Calculations on the etch step (*O)2SiF2 + NH3(g) → (*O)SiF2(NH2) + *OH (NH3 breaking the Si-O back bond; once the site has reacted with 1 HF) on α-cristobalite SiO2(101) with 4.9 single silanols per nm² (1.63 nm² cell) with transition-state theory on HSE06-D3(BJ)//r2SCAN+rVV10 (remark: r2SCAN+rVV10 missed its lab check on barriers) yield a log10 of the reaction rate per free site in s⁻¹ from the gas phase at 1 Torr and 250 °C of -5.6, a log10 of the reaction rate per free site in s⁻¹ from the gas phase at 1 Torr and 600 °C of -2.5, a log₁₀[k(25 °C)/s⁻¹] for reaction from the adsorbed complex of -11.4, a log₁₀[k(250 °C)/s⁻¹] for reaction from the adsorbed complex of -1.4 and a log₁₀[k(600 °C)/s⁻¹] for reaction from the adsorbed complex of 3.9. With transition-state theory on RPBE//r2SCAN+rVV10, we obtain for the etch step NF3(g) → F (on 1 Si) + NF2 (on 1 Si) (NF3 breaking its N-F bond) on unpassivated Si(100) surface, p(2×2) reconstruction with buckled dimers (1.18 nm² cell) (remark: not checked against measurements) a log10 of the reaction rate per free site (s⁻¹) from the gas at 1 Torr and 25 °C of -5.4, a log10 of the reaction rate per free site (s⁻¹) from the gas at 1 Torr and 250 °C of -2.3 and a log10 of the reaction rate per free site (s⁻¹) from the gas at 1 Torr and 600 °C of -0.4. Calculations on the reaction Si2H6(g) + H* → SiH3* + SiH4(g) (exchange with a surface group; the molecule's Si atom gives one of its own H atoms to the leaving group, and takes the surface's) at a surface Si atom on H-passivated Si0.5Ge0.5(001)-(2×1) strained to the Si lattice constant (−2.0%) (2.36 nm² cell) with transition-state theory on ωB97M-V//r2SCAN+rVV10 (remark: not checked against measurements; one random arrangement of the alloy) yield a log10 of the reaction rate per free site in s⁻¹ from the gas at 1 Torr and 400 °C of -8.5, a log10 of the reaction rate per free site in s⁻¹ from the gas at 1 Torr and 600 °C of -5.9, a log10 of the reaction rate per free site in s⁻¹ from the gas at 1 Torr and 800 °C of -4.3, a log10 of the reaction rate per free site in s⁻¹ from the gas at 1 Torr and 1000 °C of -3.1, a lg(k/s⁻¹), adsorbed state → TS, at 400 °C of -1.4 and a lg(k/s⁻¹), adsorbed state → TS, at 600 °C of 1.9. Calculations on the reaction SiCl4(g) → SiCl3* + Cl* (dissociative adsorption) at the two atoms of one dimer (bare Ge and bare Ge) on otherwise H-saturated Ge(001)(2×1) (2.56 nm² cell) with transition-state theory on HSE06-D3(BJ)//r2SCAN+rVV10 with a ωB97M-V cluster correction (remark: r2SCAN+rVV10 missed its lab check on barriers) yield a log10 of the reaction rate per free site in s⁻¹ from the gas at 1 Torr and 300 °C of 0.6, a log10 of the reaction rate per free site in s⁻¹ from the gas at 1 Torr and 400 °C of 0.8, a log10 of the reaction rate per free site in s⁻¹ from the gas at 1 Torr and 500 °C of 0.9, a lg(k/s⁻¹), adsorbed state → TS, at 300 °C of 6.7, a lg(k/s⁻¹), adsorbed state → TS, at 400 °C of 7.5 and a lg(k/s⁻¹), adsorbed state → TS, at 500 °C of 8.1. With transition-state theory on RPBE//r2SCAN+rVV10, we obtain for the reaction SiHCl3(g) → SiHCl2* + Cl* (dissociative adsorption) at the two atoms of one dimer (bare Si and bare Si) on Si(001)-(2×1):H with one C atom immediately below the reaction site, which is itself not part of the H coverage (2.36 nm² cell) (remark: r2SCAN+rVV10 missed its lab check on barriers) a log10 of the reaction rate per free site in s⁻¹ from the gas at 1 Torr and 400 °C of -2.9, a log10 of the reaction rate per free site in s⁻¹ from the gas at 1 Torr and 600 °C of -1.9, a log10 of the reaction rate per free site in s⁻¹ from the gas at 1 Torr and 800 °C of -1.3 and a log10 of the reaction rate per free site in s⁻¹ from the gas at 1 Torr and 1000 °C of -0.8.